Crystal  Space group  Case  Functional  Remark  Result
baddeleyite-type HfO2  -  Nb(Hf)-N(i) pair, charge -1, spin 1/2, about C1 symmetry, nucleus: Hf with 7 O at 2.02 to 2.28 Å, 3.28 Å from the atom with the most spin  DD-PBE0 on HSE06 geometries  this charge is never the stable one  net spin on the atom (in its Voronoi cell) 0.000 electrons
4H-SiC  P63mc  Cl(C)-Ti(Si) pair, 4H polytype, charge 0, spin 1/2, on the quasi-cubic site of C and the quasi-cubic site of Si, about Cs symmetry, nucleus: Si with 3 C at 1.82 to 1.84 Å and 1 Cl at 2.24 Å, 3.84 Å from the atom with the most spin, mean of 2 alike  DD-PBE0 on HSE06 geometries  the ground state is unsure  net spin on the atom (in its Voronoi cell) 0.011 electrons
zinc-blende GaAs  F-43m  Ga(As)-S(As) pair, charge 0, spin 1/2, about C1 symmetry, nucleus: Ga with 1 Ga at 2.38 Å, 2 As at 2.47 to 2.49 Å and 1 S at 2.52 Å, 2.38 Å from the atom with the most spin  DD-PBE0 on HSE06 geometries  sensitive to the k-mesh  net spin on the atom (in its Voronoi cell) 0.015 electrons
tetragonal HfSiO4  I41/amd  Si(Hf)-Vac(Hf) pair, charge 0, spin 1, about C1 symmetry, nucleus: Hf with 8 O at 1.99 to 2.37 Å, 2.37 Å from the atom with the most spin  DFT-HSE06  -  net spin on the atom (in its Voronoi cell) -0.009 electrons; net p spin on the atom (in its PAW sphere) -0.001 electrons; net d spin on the atom (in its PAW sphere) -0.008 electrons
diamond cubic Si  Fd-3m  Au(Si)-Te(Si) pair, charge +1, spin 1, about C3v symmetry, nucleus: Si with 4 Si at 2.35 to 2.36 Å, 7.71 Å from the atom with the most spin, mean of 6 alike  r²SCAN on HSE06 geometries  the ground state is unsure  net spin on the atom (in its Voronoi cell) 0.016 electrons
zinc-blende GaP  F-43m  Mg on Ga's site next to interstitial H, charge -1, spin 1/2, about Cs symmetry, nucleus: Ga with 4 P at 2.32 to 2.37 Å, 7.76 Å from the atom with the most spin  r²SCAN on HSE06 geometries  this charge is never the stable one  net spin on the atom (in its Voronoi cell) 0.019 electrons
ordered Hf0.5Zr0.5O2  Pc  F(O)-La(Zr) pair, polar orthorhombic phase, Hf and Zr in alternate (001) planes, charge -1, spin 1/2, on the O site with 1 Hf and 2 Zr at a mean 2.11 Å, about C1 symmetry, nucleus: Zr with 6 O at 2.11 to 2.42 Å and 1 F at 2.17 Å, with the most spin  DFT-HSE06  this charge is never the stable one  net spin on the atom (in its Voronoi cell) 0.479 electrons; net s spin on the atom (in its PAW sphere) 0.040 electrons; net p spin on the atom (in its PAW sphere) -0.001 electrons; net d spin on the atom (in its PAW sphere) 0.367 electrons; net f spin on the atom (in its PAW sphere) 0.001 electrons
m-ZrO2  -  N(O)-Ti(Zr) pair, charge +2, spin 1/2, on the O site with 3 Zr at a mean 2.09 Å, about C1 symmetry, nucleus: Ti with 6 O at 1.92 to 2.28 Å and 1 N at 2.02 Å, part of the defect, 2.02 Å from the atom with the most spin  DFT-HSE06  -  net spin on the atom (in its Voronoi cell) -0.037 electrons; net s spin on the atom (in its PAW sphere) -0.001 electrons; net p spin on the atom (in its PAW sphere) -0.002 electrons; net d spin on the atom (in its PAW sphere) -0.039 electrons
alpha-Al2O3  R-3c  Tc on Al's site, charge 0, spin 1, about C1 symmetry, nucleus: Tc with 6 O at 2.00 to 2.06 Å, part of the defect and with the most spin  DD-PBE0 on HSE06 geometries  -  net spin on the atom (in its Voronoi cell) 1.655 electrons
β-Si3N4  P63/m  Ir(Si) center, charge -2, spin 1/2, about C1 symmetry, nucleus: Ir with 5 N at 2.01 to 2.43 Å, part of the defect and with the most spin  DFT-HSE06  the ground state is unsure  net spin on the atom (in its Voronoi cell) 0.641 electrons; net s spin on the atom (in its PAW sphere) 0.076 electrons; net p spin on the atom (in its PAW sphere) 0.014 electrons; net d spin on the atom (in its PAW sphere) 0.547 electrons; net f spin on the atom (in its PAW sphere) 0.001 electrons
zinc-blende InP  F-43m  Mn(In) center, charge -1, spin 5/2, about Td symmetry, nucleus: P with 4 In at 2.56 Å, 10.55 Å from the atom with the most spin, mean of 12 alike  DD-PBE0 on HSE06 geometries  -  net spin on the atom (in its Voronoi cell) 0.001 electrons
zinc-blende Si0.5Ge0.5  F-43m  Mn(i) center, an ordered alloy, charge +1, spin 2, about C3v symmetry, nucleus: Si with 1 Mn at 2.40 Å and 4 Ge at 2.40 to 2.47 Å, 2.4 Å from the atom with the most spin  r²SCAN on HSE06 geometries  -  net spin on the atom (in its Voronoi cell) 0.027 electrons